Calculated properties

| Formula | Case | Method | Remark | Activation energy from the adsorbed state [eV] | E_TS relative to the separated reactants [eV] |
|---|---|---|---|---|---|
| α-cristobalite SiO2(101) slab with 4.9 single Si–OH groups per square nanometer of surface | reaction O-Ga(NMe2)2* + NH3 → O-Ga(NH2)(NMe2)* + HNMe2 (co-reactant's ligand exchange; following O-H* + Ga(NMe2)3 → O-Ga(NMe2)2* + HNMe2; the grafted Ga is bonded to one O and one OH of the surface), periodic cell with a 1.63 nm² cross section | HSE06-D3(BJ)//r2SCAN+rVV10 with a ωB97M-V cluster correction | r2SCAN+rVV10 missed its lab check on barriers; a barrierless path may exist; a higher saddle may lie on the way; the saddle covers only a later part of the step | 0.22 | -0.64 |